r²SCAN gives PbCu2O4 [#88] a spin polarisation of the current along its most favourable direction of 0.0 %, a maximum altermagnetic spin splitting of 0.00 eV, an average altermagnetic spin splitting of 0.000 eV and a stabilization energy of the best altermagnetic state over the best non-altermagnetic state of -7.5 meV per magnetic atom.
GGA-PBE predicts that YSbTe [#129] has a mass per unit volume of 6.60 g/cm^3, a formation energy with respect to competing phases of -50 meV per atom, a cohesive energy Ec of 4.22 eV per atom and a N(EF) of 0.25 per eV per atom.
HSE gives CuTaS2 [#194] a calculated band gap of 1.15 eV.
r²SCAN predicts that MgPtPb [#62] has a mass per unit volume of 11.12 g/cm^3, a cohesive energy Ec of 3.84 eV per atom and a N(EF) of 0.236 per eV per atom.